Simulation summary

1. gaseous MoBrCl3: ωB97X-D3(BJ) total dipole moment 0.08 D
2. m-HfO₂, point defect P_O, threefold-coordinated O site, charge state -1, P displaced off-site on relaxation, free-carrier scattering neglected, defect concentration 1×10²⁰ cm⁻³: PBEsol (partly with r2SCAN force constants) + T-matrix and Boltzmann transport (remark: the same calculation in r2SCAN missed its lab check on dopants that give free carriers; the defect's scattering is probably a little low; the host's anharmonic force constants fit less well than usual) average phonon-defect scattering rate at 1.5 THz due to force-constant changes only 6.4 ns⁻¹, average phonon-defect scattering rate at 2 THz due to force-constant changes only 39 ns⁻¹, average phonon-defect scattering rate at 3 THz due to force-constant changes only 73 ns⁻¹, average phonon-defect scattering rate at 4 THz due to force-constant changes only 75 ns⁻¹, average phonon-defect scattering rate at 6 THz due to force-constant changes only 120 ns⁻¹, average phonon-defect scattering rate at 8 THz due to force-constant changes only 130 ns⁻¹